{"formula": "reaction Ti(N(CH3)2)Cp(NH)* → Ti(HN(CH3)2)CpN* on N/Ti-terminated TiN(100)", "xc": "RPBE//rev-vdW-DF2", "remark": "this method puts whole depositions too far uphill", "reaction energy (each species adsorbed separately) [eV]": 1.32}
{"formula": "bare monoclinic HfO2(-111)", "case": "etch step *HfCl + HCl(g) → *HfCl-Cl + H (on 1 O) (HCl splitting its H-Cl bond; once the site has reacted with 1 HCl), 1.31 nm² cell", "xc": "r2SCAN+rVV10", "remark": "not checked against measurements; other bonds change too; the product isn't quite the equation's", "reaction energy (from the separated reactants to the product) [eV]": -1.05}
{"formula": "splitting of Al(CH3)2Br* into Al(CH3)Br* and CH3* on the Al3Ta(110) surface with aluminum as the outermost layer", "xc": "r2SCAN+rVV10//rev-vdW-DF2", "remark": "this method puts whole depositions too far uphill", "reaction energy (each species adsorbed separately) [eV]": 0.36}
{"formula": "hydroxylated bixbyite In2O3(111), with 3.4 bridging OH per nm²", "case": "reaction O-H* + O-Sn(NMe2)3* → (O)2Sn(NMe2)2* + HNMe2 (later ligand exchange; following O-H* + Sn(NMe2)4 → O-Sn(NMe2)3* + HNMe2; the grafted Sn is bonded to one O of the surface), 1.78 nm² cell", "xc": "rev-vdW-DF2//r2SCAN+rVV10", "remark": "not checked against measurements", "reaction energy (to the separated products, at the best site found) [eV]": 1.94, "reaction energy (to the adsorbed products, before desorption) [eV]": 0.82}
{"formula": "amorphous Al2O3 with 7.2 OH per nm²", "case": "reaction O-H* + Hf(OiPr)4 → O-Hf(OiPr)3* + iPrOH (Hf(OiPr)4 = tetraisopropoxohafnium), 2.22 nm² cell", "xc": "ωB97M-V//r2SCAN+rVV10", "remark": "not checked against measurements; one patch of a glass that a learned potential made; the slab has a lower form", "reaction energy (from the separated reactants to the adsorbed products) [eV]": -3.10, "reaction energy (from the separated reactants to the separated products) [eV]": -2.29, "desorption energy of the gaseous product [eV]": 0.81}
{"formula": "a-Si3N4 with 4.3 NH2/nm² and 4.3 NH/nm²", "case": "reaction [CHO2]* + Ru(EtCp)2 → EtCp* + [CHO2]Ru(EtCp) (Ru(EtCp)2 = bis(ethylcyclopentadienyl)ruthenium) at a full inhibitor layer of HCOOH (bound by HCOOH + NH2* → CHO2* + NH3; 4.3 per nm²), less one molecule per cell,, 1.16 nm² supercell", "xc": "HSE06-D3(BJ)//r2SCAN+rVV10", "remark": "not checked against measurements; its edge-sharing tetrahedra may be unusually reactive; one patch of a glass that a learned potential made; the slab has a lower form", "reaction energy (from the separated reactants to the adsorbed products) [eV]": 2.28, "reaction energy (from the separated reactants to the separated products) [eV]": 2.64}
{"formula": "decomposition of surface-bound CH3C(CH3)N to surface-bound CH3C(CH2)N and hydrogen adatom on Ni(111)", "xc": "RPBE//rev-vdW-DF2", "remark": "not checked against measurements", "reaction energy (each species adsorbed separately) [eV]": 0.39}
{"formula": "organosilicate glass (SiCOH) with CH2 as a quarter of its bridges (modelled as Si32C16O48H32)", "case": "reaction Si-O + NH3 → Si-NH2 + H-O of one molecule with one Si-O bond, at one 1.62 Å bond picked as typical, with the attacked Si bonded to 4 O, and the leaving O to 2 Si at an angle of 136° to the bond", "xc": "rev-vdW-DF2 on r2SCAN+rVV10 geometries", "remark": "the same calculation in r2SCAN+rVV10 missed its lab check on reaction energies; the glass is a bond-switching model", "reaction energy (from the free gas and the empty glass, negative if favourable) [eV]": 1.12}
{"formula": "reaction Ir(cod)* → Ir* + cod* on Ir(211)", "case": "cod: 1,5-cyclooctadiene", "xc": "RPBE//rev-vdW-DF2", "remark": "this method puts whole depositions too far uphill", "reaction energy (each species adsorbed separately) [eV]": 0.26}
{"formula": "dissociation of adsorbed SiH3F into SiH2F* and H* on Si-terminated CoSi2(111)", "xc": "rev-vdW-DF2", "remark": "not checked against measurements", "reaction energy (each species adsorbed separately) [eV]": -0.99}
{"formula": "the reaction CHCHC(CHC)CHCH* + O* → CHCHC(CHC)CHC* + OH* on Co(0001)", "xc": "optB88-vdW//rev-vdW-DF2", "remark": "not checked against measurements", "reaction energy (each species adsorbed separately) [eV]": 0.30}
{"formula": "amorphous WO3 with 4.1 OH per nm² (a model of tungsten's native oxide)", "case": "reaction Ru(tmm)(CO)3 → C7H5O3Ru* + H* (by C-H scission; Ru(tmm)(CO)3 = tricarbonyl(trimethylenemethane)ruthenium), 1.46 nm² cell", "xc": "HSE06-D3(BJ)//r2SCAN+rVV10", "remark": "not checked against measurements; one patch of a glass that a learned potential made", "reaction energy (from the separated reactants to the adsorbed products) [eV]": 0.74}
{"formula": "CH3OH* → CH3* + OH* reaction on silicon-terminated PtSi(011) (axes b < a < c)", "xc": "optB88-vdW//rev-vdW-DF2", "remark": "not checked against measurements", "reaction energy (each species adsorbed separately) [eV]": -2.43}
{"formula": "(2×1) phase of Cl-covered Ge(001)", "case": "reaction SiCl2(g) + Cl* → SiCl3* (insertion in a surface bond) at a surface Sn atom next to Ge, 2.56 nm² surface cell", "xc": "ωB97M-V//r2SCAN+rVV10 with a CCSD(T) cluster correction", "remark": "not checked against measurements", "reaction energy (from the separated reactants to the product) [eV]": -2.12}
{"formula": "reaction Ta((CH3)3CN)(N(CH3)2)* → Ta(N(CH3)2)* + (CH3)3CN* on Si-terminated TaSi2(10-12)", "xc": "optB88-vdW//rev-vdW-DF2", "remark": "this method puts whole depositions too far uphill", "reaction energy (each species adsorbed separately) [eV]": 0.46}
{"formula": "reaction of surface-bound MoO(NH)Cl3 with one hydrogen adatom that leaves MoO(NH)Cl2 and HCl adsorbed on the Mo/N-terminated (001) face of beta-phase Mo2N", "xc": "optB88-vdW//rev-vdW-DF2", "remark": "this method puts whole depositions too far uphill", "reaction energy (each species adsorbed separately) [eV]": 1.03}
{"formula": "the reaction Ti(CH3NCH2)(N(CH3)2)* → Ti(N(CH3)2)* + CH3NCH2* on Al-terminated Al3Ti(110)", "xc": "r2SCAN+rVV10//rev-vdW-DF2", "remark": "this method puts whole depositions too far uphill; may include the slab's own magnetism; the program warned about an electronic state", "reaction energy (each species adsorbed separately) [eV]": 1.31}
{"formula": "HCN(ads) → CN(ads) + H(ads) on C54-TiSi2(131) (Si/Ti termination, a < b < c)", "xc": "rev-vdW-DF2", "remark": "not checked against measurements; the surface itself rearranges", "reaction energy (each species adsorbed separately) [eV]": 0.13}
{"formula": "decomposition of chemisorbed or physisorbed Al(CH3)2Cl to surface-bound Al(CH3)2 and Cl on Al/Ni-terminated NiAl(110)", "xc": "RPBE//rev-vdW-DF2", "remark": "this method puts whole depositions too far uphill", "reaction energy (each species adsorbed separately) [eV]": 0.25}
{"formula": "GeO2 glass", "case": "reaction Ge-O + H2O → Ge-OH + H-O of one molecule with one Ge-O bond, mean value for 3 representative bonds", "xc": "r2SCAN on r2SCAN+rVV10 geometries", "remark": "the same calculation in r2SCAN+rVV10 missed its lab check on reaction energies; a learned potential made the glass; at some sites the attacked bond doesn't fully break", "reaction energy (from the free gas and the empty glass, negative if favourable) [eV]": 0.24}
{"formula": "decomposition of chemisorbed or physisorbed AlHCl2 to surface-bound AlHCl and Cl on Al/Ir-terminated IrAl(110)", "xc": "rev-vdW-DF2", "remark": "this method puts whole depositions too far uphill; a bond is so stretched that an adsorbate may be little more than its pieces", "reaction energy (each species adsorbed separately) [eV]": 0.27}
{"formula": "otherwise H-terminated Si(110)", "case": "reaction SiCl3* + H* → SiCl2* + HCl(g) (elimination from an adsorbed fragment; the group's Cl leaves with the other site's H, and its Si atom bonds to that site) at two bonded surface atoms (Ge-SiCl3 and Ge-H), 1.25 nm² supercell", "xc": "rev-vdW-DF2//r2SCAN+rVV10", "remark": "not checked against measurements", "reaction energy (to the separated products) [eV]": 2.23, "reaction energy (to the adsorbed products, before desorption) [eV]": 2.04, "desorption energy of the gaseous product [eV]": 0.18}
{"formula": "Si(100)-(2×1) slab fully I-capped at the dimers, one I per dimer atom", "case": "etch step (*Si)2(*SiI)SiI + I(g) → (*Si)2SiI2 + *SiI• (I• breaking the Si-Si dimer bond), 1.18 nm² surface cell", "xc": "HSE06-D3(BJ)//r2SCAN+rVV10", "remark": "not checked against measurements; a ligand bridges two atoms, which the equation doesn't show; includes the strain of a crowded layer; its electronic state is in doubt; without the halogen atom's spin-orbit coupling", "reaction energy (from the separated reactants to the product) [eV]": 0.74}
{"formula": "reaction SiH4* → SiH3* + H* on Ni/Si-terminated NiSi(111) precovered with 1.3 (Cp) per nm²", "case": "surface cell area 1.54 nm²", "xc": "RPBE//rev-vdW-DF2", "remark": "not checked against measurements; an adsorbed state may be short-lived", "reaction energy (each species adsorbed separately) [eV]": -1.31}
{"formula": "the reaction W((CH3)3CN)2(N(CH3)2)* → W((CH3)3CN)(N(CH3)2)* + (CH3)3CN* on Si-terminated tetragonal WSi2(112)", "xc": "rev-vdW-DF2", "remark": "this method puts whole depositions too far uphill", "reaction energy (each species adsorbed separately) [eV]": -0.64}
{"formula": "decomposition of surface-bound COOH to surface-bound COH and oxygen adatom on Cu(111)", "xc": "RPBE//rev-vdW-DF2", "remark": "not checked against measurements", "reaction energy (each species adsorbed separately) [eV]": 1.56}
{"formula": "dissociation of adsorbed SiH3Cl into SiH2Cl* and H* on Si-terminated Mo3Si(110)", "xc": "r2SCAN+rVV10//rev-vdW-DF2", "remark": "not checked against measurements", "reaction energy (each species adsorbed separately) [eV]": 0.32}
{"formula": "CH3OH* + O* → CH3O* + OH* on Ru(0001) (11.8 O/nm² precoverage)", "case": "surface cell area 1.02 nm²", "xc": "RPBE//rev-vdW-DF2", "remark": "not checked against measurements", "reaction energy (each species adsorbed separately) [eV]": 0.09}
{"formula": "phosphosilicate glass with one P to eight Si (modelled as Si32P4O74)", "case": "reaction P-O + H2 → P-H + H-O of one molecule with one P-O bond, at one 1.59 Å bond picked as typical, with the attacked P bonded to 4 O, and the leaving O to 2 P at an angle of 133° to the bond", "xc": "r2SCAN+rVV10", "remark": "this method missed its lab check on reaction energies; the glass is a bond-switching model", "reaction energy (from the free gas and the empty glass, negative if favourable) [eV]": 0.60}
{"formula": "SiH* dissociation into H* and Si* on SiCl-covered Mo(110) (SiCl coverage 7.1 nm⁻²)", "case": "surface cell area 1.12 nm²", "xc": "r2SCAN+rVV10//rev-vdW-DF2", "remark": "not checked against measurements", "reaction energy (each species adsorbed separately) [eV]": 0.78}
{"formula": "cyclo[CH2CH2CH2CHCH]_ads → cyclo[CH2CH2CHCHCH]_ads + H_ads at the Al/Rh-terminated RhAl(110) surface", "xc": "RPBE//rev-vdW-DF2", "remark": "not checked against measurements", "reaction energy (each species adsorbed separately) [eV]": 0.26}
{"formula": "NH2- and H-covered AlN(10-10), each outermost Al bearing one NH2 and each outermost N one H", "case": "reaction N-H* + N-AlMeCl* → (N)2AlCl* + CH4 (later ligand exchange; following N-H* + AlMe2Cl → N-AlMeCl* + CH4; the grafted Al is bonded to one N and one NH2 of the surface), 0.93 nm² surface cell", "xc": "r2SCAN+rVV10", "remark": "not checked against measurements; may be largely strain", "reaction energy (to the separated products) [eV]": 0.65, "reaction energy (to the adsorbed products, before desorption) [eV]": 0.47, "desorption energy of the gaseous product [eV]": 0.17}